Formula & Symmetry & System & Functional & Result \\
\hline
Ta5WRu6 & Immm & - & SevenNet-l3i5 (machine-learned potential) & K0 252 GPa \\
TiNb3Pd12 & P-3m1 & using the Zr3TiPd12 cell parameters & HSE06 & calculated band gap 0.0 eV \\